Relaxed structures from a DFT study of CO2 adsorbed on bare Pd(111)

They can include metastable forms and reference structures, such as a clean host or a free molecule. Learned potentials proposed many of the starting structures, and made any amorphous part.

A slab (CO2Pd64), relaxed in r2SCAN+rVV10 with the first 32 atoms held:
67
Lattice="11.0037 0 0 -5.5019 9.5295 0 0 0 24" pbc="T T F"
Pd 0 1.589 5
Pd 2.751 1.589 5
Pd 5.503 1.589 5
Pd 8.254 1.589 5
Pd -1.375 3.971 5
Pd 1.375 3.971 5
Pd 4.127 3.971 5
Pd 6.878 3.971 5
Pd -2.751 6.354 5
Pd 0 6.354 5
Pd 2.751 6.354 5
Pd 5.503 6.354 5
Pd -4.127 8.736 5
Pd -1.375 8.736 5
Pd 1.375 8.736 5
Pd 4.127 8.736 5
Pd 1.375 0.794 7.246
Pd 4.127 0.794 7.246
Pd 6.878 0.794 7.246
Pd 9.629 0.794 7.246
Pd 0 3.177 7.246
Pd 2.751 3.177 7.246
Pd 5.503 3.177 7.246
Pd 8.254 3.177 7.246
Pd -1.375 5.559 7.246
Pd 1.375 5.559 7.246
Pd 4.127 5.559 7.246
Pd 6.878 5.559 7.246
Pd -2.751 7.942 7.246
Pd 0 7.942 7.246
Pd 2.751 7.942 7.246
Pd 5.503 7.942 7.246
Pd 0.001 0 9.481
Pd 2.752 0 9.481
Pd 5.503 0 9.481
Pd 8.254 0 9.479
Pd -1.374 2.382 9.479
Pd 1.376 2.382 9.48
Pd 4.127 2.383 9.48
Pd 6.878 2.382 9.481
Pd -2.75 4.764 9.48
Pd 0 4.765 9.483
Pd 2.752 4.765 9.48
Pd 5.503 4.765 9.481
Pd -4.126 7.147 9.479
Pd -1.374 7.147 9.48
Pd 1.377 7.147 9.479
Pd 4.127 7.147 9.48
Pd 0.012 1.581 11.738
Pd 2.761 1.583 11.738
Pd 5.511 1.583 11.737
Pd 8.262 1.58 11.736
Pd -1.369 3.96 11.738
Pd 1.388 3.964 11.737
Pd 4.136 3.965 11.738
Pd 6.885 3.965 11.738
Pd -2.743 6.349 11.734
Pd 2.763 6.347 11.737
Pd 5.512 6.348 11.738
Pd 0.013 6.354 11.738
Pd -4.116 8.729 11.739
Pd -1.367 8.732 11.738
Pd 1.387 8.732 11.736
Pd 4.138 8.729 11.738
O -1.34 4.198 14.699
C -0.764 5.207 14.69
O -0.186 6.215 14.696

A slab (CO2Pd64), relaxed in r2SCAN+rVV10 with the first 32 atoms held:
67
Lattice="11.0037 0 0 -5.5019 9.5295 0 0 0 24" pbc="T T F"
Pd 0 1.589 5
Pd 2.751 1.589 5
Pd 5.503 1.589 5
Pd 8.254 1.589 5
Pd -1.375 3.971 5
Pd 1.375 3.971 5
Pd 4.127 3.971 5
Pd 6.878 3.971 5
Pd -2.751 6.354 5
Pd 0 6.354 5
Pd 2.751 6.354 5
Pd 5.503 6.354 5
Pd -4.127 8.736 5
Pd -1.375 8.736 5
Pd 1.375 8.736 5
Pd 4.127 8.736 5
Pd 1.375 0.794 7.246
Pd 4.127 0.794 7.246
Pd 6.878 0.794 7.246
Pd 9.629 0.794 7.246
Pd 0 3.177 7.246
Pd 2.751 3.177 7.246
Pd 5.503 3.177 7.246
Pd 8.254 3.177 7.246
Pd -1.375 5.559 7.246
Pd 1.375 5.559 7.246
Pd 4.127 5.559 7.246
Pd 6.878 5.559 7.246
Pd -2.751 7.942 7.246
Pd 0 7.942 7.246
Pd 2.751 7.942 7.246
Pd 5.503 7.942 7.246
Pd 0.001 -0.001 9.481
Pd 2.752 0 9.479
Pd 5.504 0 9.481
Pd 8.254 -0.001 9.479
Pd -1.374 2.381 9.479
Pd 1.377 2.382 9.48
Pd 4.128 2.382 9.48
Pd 6.879 2.382 9.481
Pd -2.75 4.764 9.481
Pd 0.002 4.764 9.479
Pd 2.752 4.764 9.48
Pd 5.503 4.765 9.48
Pd -4.125 7.147 9.481
Pd -1.374 7.146 9.48
Pd 1.376 7.147 9.483
Pd 4.128 7.147 9.479
Pd 0.012 1.581 11.738
Pd 2.762 1.582 11.738
Pd 5.511 1.584 11.738
Pd 8.265 1.584 11.736
Pd -1.366 3.962 11.736
Pd 1.388 3.963 11.737
Pd 4.137 3.965 11.738
Pd 6.887 3.965 11.737
Pd -2.742 6.347 11.738
Pd 0.007 6.341 11.737
Pd 2.765 6.345 11.736
Pd 5.513 6.347 11.738
Pd -4.115 8.729 11.739
Pd -1.366 8.73 11.735
Pd 1.389 8.735 11.738
Pd 4.14 8.729 11.737
O 0.126 6.514 14.7
C 0.709 7.519 14.691
O 1.292 8.524 14.696

A slab (CO2Pd64), relaxed in rev-vdW-DF2 with the first 32 atoms held:
67
Lattice="11.0752 0 0 -5.5376 9.5914 0 0 0 24.156" pbc="T T F"
Pd 0 1.599 5.033
Pd 2.769 1.599 5.033
Pd 5.539 1.599 5.033
Pd 8.308 1.599 5.033
Pd -1.384 3.997 5.033
Pd 1.384 3.997 5.033
Pd 4.154 3.997 5.033
Pd 6.923 3.997 5.033
Pd -2.769 6.395 5.033
Pd 0 6.395 5.033
Pd 2.769 6.395 5.033
Pd 5.539 6.395 5.033
Pd -4.154 8.793 5.033
Pd -1.384 8.793 5.033
Pd 1.384 8.793 5.033
Pd 4.154 8.793 5.033
Pd 1.384 0.799 7.293
Pd 4.154 0.799 7.293
Pd 6.923 0.799 7.293
Pd 9.692 0.799 7.293
Pd 0 3.198 7.293
Pd 2.769 3.198 7.293
Pd 5.539 3.198 7.293
Pd 8.308 3.198 7.293
Pd -1.384 5.595 7.293
Pd 1.384 5.595 7.293
Pd 4.154 5.595 7.293
Pd 6.923 5.595 7.293
Pd -2.769 7.994 7.293
Pd 0 7.994 7.293
Pd 2.769 7.994 7.293
Pd 5.539 7.994 7.293
Pd 2.765 0.002 9.54
Pd 5.534 0.002 9.541
Pd 8.303 0.002 9.54
Pd 11.072 0.002 9.541
Pd 1.381 2.4 9.54
Pd 4.15 2.4 9.54
Pd 6.919 2.4 9.54
Pd 9.688 2.399 9.539
Pd -0.004 4.798 9.541
Pd 2.766 4.798 9.54
Pd 5.534 4.798 9.54
Pd 8.303 4.798 9.54
Pd -1.388 7.196 9.54
Pd 1.382 7.196 9.539
Pd 4.15 7.196 9.54
Pd 6.918 7.196 9.54
Pd 0.003 1.597 11.809
Pd 2.77 1.598 11.809
Pd 5.539 1.598 11.808
Pd 8.307 1.597 11.808
Pd -1.385 3.993 11.807
Pd 1.387 3.995 11.807
Pd 4.154 3.996 11.809
Pd 6.923 3.996 11.809
Pd -2.768 6.394 11.806
Pd 0.003 6.397 11.806
Pd 2.771 6.393 11.808
Pd 5.54 6.394 11.809
Pd -4.151 8.791 11.809
Pd -1.384 8.792 11.809
Pd 1.387 8.793 11.808
Pd 4.155 8.791 11.809
O -1.293 4.192 14.983
C -0.708 5.205 14.985
O -0.122 6.218 14.993

A slab (CO2Pd64), relaxed in vdW-DF2 with the first 32 atoms held:
67
Lattice="11.5682 0 0 -5.7841 10.0183 0 0 0 25.2312" pbc="T T F"
Pd 0 1.671 5.256
Pd 2.892 1.671 5.256
Pd 5.785 1.671 5.256
Pd 8.677 1.671 5.256
Pd -1.446 4.175 5.256
Pd 1.445 4.175 5.256
Pd 4.339 4.175 5.256
Pd 7.231 4.175 5.256
Pd -2.892 6.68 5.256
Pd 0 6.68 5.256
Pd 2.892 6.68 5.256
Pd 5.785 6.68 5.256
Pd -4.339 9.184 5.256
Pd -1.446 9.184 5.256
Pd 1.445 9.184 5.256
Pd 4.339 9.184 5.256
Pd 1.445 0.835 7.618
Pd 4.339 0.835 7.618
Pd 7.231 0.835 7.618
Pd 10.123 0.835 7.618
Pd 0 3.34 7.618
Pd 2.892 3.34 7.618
Pd 5.785 3.34 7.618
Pd 8.677 3.34 7.618
Pd -1.446 5.844 7.618
Pd 1.445 5.844 7.618
Pd 4.339 5.844 7.618
Pd 7.231 5.844 7.618
Pd -2.892 8.349 7.618
Pd 0 8.349 7.618
Pd 2.892 8.349 7.618
Pd 5.785 8.349 7.618
Pd -0.001 0.001 9.963
Pd 2.891 0.001 9.963
Pd 5.783 0.001 9.963
Pd 8.675 0.001 9.963
Pd -1.447 2.504 9.961
Pd 1.445 2.505 9.962
Pd 4.337 2.506 9.962
Pd 7.229 2.506 9.963
Pd -2.894 5.01 9.962
Pd -0.002 5.011 9.963
Pd 2.891 5.011 9.962
Pd 5.783 5.01 9.963
Pd -4.34 7.515 9.962
Pd -1.447 7.515 9.961
Pd 1.446 7.515 9.961
Pd 4.337 7.515 9.963
Pd 0.008 1.666 12.331
Pd 2.898 1.667 12.331
Pd 5.79 1.667 12.33
Pd 8.682 1.665 12.33
Pd -1.442 4.167 12.326
Pd 1.454 4.17 12.329
Pd 4.344 4.171 12.331
Pd 7.235 4.171 12.331
Pd -2.886 6.676 12.328
Pd 0.008 6.679 12.326
Pd 2.899 6.675 12.33
Pd 5.791 6.676 12.331
Pd -4.331 9.18 12.331
Pd -1.441 9.181 12.331
Pd 1.453 9.181 12.33
Pd 4.345 9.179 12.331
O -1.319 4.401 15.641
C -0.749 5.425 15.645
O -0.178 6.449 15.647
